{"formula": "rhenium (Re)", "sg": "P63/mmc", "case": "freestanding 1.12 nm thick membrane with (0001) surface orientation, made, conduction along [1-100] at 300 K, 5 atomic planes thick", "xc": "RPBE on rescaled r²SCAN geometries", "remark": "not checked against measurements", "ballistic conductance per width (Fermi level shifted by -0.2 eV) [G₀/nm]": 17.2, "ballistic conductance per width (Fermi level shifted by -0.1 eV) [G₀/nm]": 17.8, "ballistic conductance per width (Fermi level shifted by +0.1 eV) [G₀/nm]": 18.5, "ballistic conductance per width (Fermi level shifted by +0.2 eV) [G₀/nm]": 18.7}
{"formula": "aqueous-phase [TeOF(OH)2]−", "case": "sawhorse geometry, spin singlet", "xc": "ωB97M-V/SMD//B3LYP-D4 with no outer waters", "Wiberg bond order from Te to F": 0.33, "Wiberg bond order from Te to oxo": 1.09, "lowest Wiberg bond order from Te to hydroxide": 0.55, "highest Wiberg bond order from Te to hydroxide": 0.66}
{"formula": "uncovered (110) face of molybdenum", "case": "B atom (bonded to 3 H, and to 3 Mo of the surface) of intact adsorbed BH3, θ = 0.89 nm⁻²", "xc": "r²SCAN on r²SCAN+rVV10 geometries", "Bader charge of B (ground state) [e]": 0.94, "Bader charge of B (with the core hole, counting its charge) [e]": -0.59, "adsorbate's gain of Bader electrons with the core hole (which overstates the charge transfer)": 0.90}
{"formula": "diamond (carbon)", "case": "cobalt substitutional, charge -1, spin 1, about C3v symmetry, nucleus: Co with 4 C at 1.76 Å, part of the defect and with the most spin", "xc": "PBEsol on HSE06 geometries", "remark": "transition-metal guests' couplings missed their lab check; the orbital term is left out, and may be large", "isotropic ⁵⁹Co hyperfine coupling a [MHz]": -23.5, "axial ⁵⁹Co hyperfine coupling b (A∥ = a + 2b) [MHz]": -98.0}
{"formula": "N2H4 adsorbed on Ru(0001) precovered with 1.3 chd per nm²", "case": "1.59 nm² cell, chd: 1,3-cyclohexadiene", "xc": "optB88-vdW//rev-vdW-DF2", "remark": "the same calculation in rev-vdW-DF2 missed its lab check on clean surfaces; the search may have missed a lower arrangement of the layer", "adsorption energy (negative if bound) [eV]": -1.32}
{"formula": "SiO2(101) (α-cristobalite, single SiOH: 4.9 nm⁻²)", "case": "Cl atom (bonded to Ga; accepting 2 H bonds from O) of intact adsorbed GaMe2Cl, θ = 0.61 nm⁻²", "xc": "PBEsol ΔSCF on r²SCAN+rVV10 geometries", "remark": "its lab check passed, but had no case like this", "core-level Cl 2p3/2 binding energy (from the vacuum level of the adsorbate-free surface, calibrated to one measured line) [eV]": 204.32}
{"formula": "(0001)-oriented α-Al2O3 with a hydroxylated surface (15.3 bridging OH sites/nm²)", "case": "band of the antisymmetric deformation of CH3 bonded to Si (6 modes per cell) at the reacting site before the step O-SiMe3* + AlMe3 → O-AlMe2* + SiMe4 (earlier: SiMe3(NMe2) binds at O-H and loses NMe2 as HNMe2), simulation cell of 1.4 nm²", "xc": "PBEsol", "remark": "not checked against measurements", "infrared intensity (per cell, field normal to the surface) [km/mol]": 11}
{"formula": "aqueous Si(OH)F2-OSiH3 + H3PO4 reaction (Si–O cleavage, SiO2 cluster model)", "case": "no further explicit waters, etchant at 1 mol/L, associative path", "xc": "PBE0-D3(BJ)/SMD//B3LYP-D4", "remark": "this method missed its lab check; the change with temperature is unreliable", "log10 of the Eyring rate per bond in s⁻¹ (80 °C, 1 mol/L of etchant)": 3.4, "log10 of the Eyring rate per bond in s⁻¹ (160 °C, 1 mol/L of etchant)": 3.5}
{"formula": "cubic indium sesquioxide", "case": "aluminum atom occupying an indium lattice site neighboring a molybdenum atom occupying an indium lattice site, charge +2, spin 1/2, on the In site with 6 O at a mean 2.18 Å and the In site with 6 O at a mean 2.19 Å, about C1 symmetry, nucleus: Mo with 6 O at 1.81 to 2.24 Å, part of the defect and with the most spin", "xc": "HSE06", "remark": "transition-metal guests' couplings missed their lab check; the orbital term is left out, and may be large", "principal ⁹⁵Mo hyperfine value (smallest in size) [MHz]": 48.8, "principal ⁹⁵Mo hyperfine value (middle in size) [MHz]": 70.7, "principal ⁹⁵Mo hyperfine value (largest in size) [MHz]": 165, "core-polarization part of the isotropic ⁹⁵Mo hyperfine coupling [MHz]": 19.1}
{"formula": "amorphous In-Zn oxide (In:Zn = 1:2)", "case": "Zn atom (bonded to 3 O and 1 H; to 4 O without the defect; 1.67 Å from the defect) at an O vacancy holding one H (charge -1; as H on metal; the missing O was bonded to 4 Zn; nearest metals Zn at 1.7 Å, Zn at 1.8 Å, Zn at 2.3 Å, Zn at 3.2 Å and Zn at 3.4 Å)", "xc": "r2SCAN", "remark": "not checked against measurements; a learned potential made the glass; it may ionize in a larger cell; metals trap two of the electrons, and in HSE06 such forms are almost never as stable as charge +1; includes a lasting rearrangement of the glass; without the cell's charged background, about 0.2 eV higher per unit of positive charge; with the core hole its sign may differ", "initial-state Zn 1s binding-energy shift (relative to its element's mean in the defect-free film) [eV]": 0.42, "initial-state Zn 1s binding-energy shift (relative to the same atom without the defect) [eV]": 0.74}
{"formula": "baddeleyite-type hafnium dioxide", "case": "silicon atom occupying a hafnium lattice site neighboring a tungsten atom occupying a hafnium lattice site, charge -2, spin 1, about C1 symmetry, nucleus: Hf with 7 O at 2.07 to 2.22 Å, 3.16 Å from the atom with the most spin", "xc": "PBEsol on HSE06 geometries", "remark": "hardly checked against measurements for such a metal; may be spin-contaminated; the isotropic part lacks core polarization", "isotropic ¹⁷⁷Hf hyperfine coupling a [MHz]": 13.5, "axial ¹⁷⁷Hf hyperfine coupling b (A∥ = a + 2b) [MHz]": 0.17}
{"formula": "monoclinic zirconium oxide", "sg": "P21/c", "case": "niobium atom occupying a zirconium lattice site neighboring the oxygen self-interstitial, charge -2, spin 1/2, about C1 symmetry, nucleus: Nb with 8 O at 2.04 to 2.39 Å, part of the defect and with the most spin", "xc": "HSE06", "remark": "transition-metal guests' couplings missed their lab check; much of the isotropic part may be the PAW potential's error; the PAW potential put a test molecule's isotropic part far off; the orbital term is left out, and may be large", "principal ⁹³Nb hyperfine value (smallest in size) [MHz]": -52.1, "principal ⁹³Nb hyperfine value (middle in size) [MHz]": -317, "principal ⁹³Nb hyperfine value (largest in size) [MHz]": -378, "core-polarization part of the isotropic ⁹³Nb hyperfine coupling [MHz]": -48.9}
{"formula": "interstitial indium near the interface between amorphous HfO2 and the underlying amorphous In3GaZn2O8", "case": "0.5 Å into amorphous HfO2 from interface 1, bonded to 5 O at charge +3 and to 5 O + 1 Zn at charge +1", "xc": "HSE06", "remark": "one site in one model; a metastable level; includes a wider rearrangement of the stack; the defect moves or rebonds away from this site; not converged with the cell's size; this method missed its lab check; includes rebonding", "vertical level above valence band of amorphous In3GaZn2O8 (charge +2 to +1) [eV]": 2.44, "relaxation energy after the vertical transition (charge +2 to +1) [eV]": 0.99, "vertical level above valence band of amorphous In3GaZn2O8 (charge +1 to +2) [eV]": 0.42, "relaxation energy after the vertical transition (charge +1 to +2) [eV]": 1.02, "mass-weighted displacement ΔQ between the charge states (+2/+1) [amu^½ Å]": 8.3}
{"formula": "P6_3mc AlN with a substitutional Te_N concentration of 6.7×10²⁰ cm⁻³ (1.39% of N sites)", "case": "supercell with periodic neutral dopants, lattice constants from r2SCAN for the undoped host, m site, no spin-orbit", "xc": "r2SCAN", "remark": "not checked against measurements", "shift on doping of the lowest level into which the conduction band edge splits (majority spin) [eV]": -1.158, "spectral weight of the lowest level into which the conduction band edge splits (majority spin) [%]": 12, "shift on doping of the second-lowest level into which the conduction band edge splits (majority spin) [eV]": 0.089, "spectral weight of the second-lowest level into which the conduction band edge splits (majority spin) [%]": 79}
{"formula": "amorphous In-Zn-O with In:Zn = 1:1", "case": "Zn atom (with a share of the trapped electrons; neighbours O at 1.86, 1.99 and 2.01 Å; nearest metal In at 2.66 Å; 5.62 Å from the defect) at interstitial H (charge -1; as a hydroxyl; nearest metals In at 2.5 Å, In at 2.7 Å, In at 2.8 Å, In at 2.8 Å and In at 3.1 Å)", "xc": "r2SCAN", "remark": "such values missed their lab check; a learned potential made the glass; it may ionize in a larger cell; metals trap two of the electrons, and in HSE06 such forms are almost never as stable as charge +1", "quadrupole coupling C_Q of ⁶⁷Zn [MHz]": -23.8, "field-gradient asymmetry η": 0.22}
{"formula": "O2 adsorbed on hydroxylated MgO(111), with 13.1 bridging OH per nm²", "case": "coverage 1.09 per nm², intact", "xc": "r²SCAN+rVV10", "remark": "the gap nearly closes, so it's sensitive to the cell and method", "deformation energy of the surface [eV]": 0.00, "deformation energy of the adsorbate [eV]": 0.00, "interaction energy of the deformed adsorbate and surface [eV]": -0.12, "nonlocal dispersion term of the adsorption energy [eV]": -0.07, "zero-point energy change on adsorption [eV]": 0.00, "highest harmonic wavenumber of the adsorbate [cm-1]": 1503}